DFT (r2SCAN) gives GaCo4Y4 (No. 12) a width of the hyperbolic range of photon energy of 0.00 eV, a chroma C* of 1, a lightness L* of 78, a redness a* of 0.00, a yellowness b* of 1 and a least plasma energy over polarisations of 2.29 eV.